When gaseous AlCl2(hmds) (name: (bis(trimethylsilyl)amido)dichloroaluminium) is calculated with G0W0@ωB97X-D3(BJ)//ωB97X-D3(BJ) (remark: not checked against measurements), the binding energy of occupied level 20 (counted from the highest, with levels of like energy grouped) is 24.6 eV, the binding energy of occupied level 21 (counted from the highest, with levels of like energy grouped) is 24.8 eV and the binding energy of occupied level 22 (counted from the highest, with levels of like energy grouped) is 25.4 eV.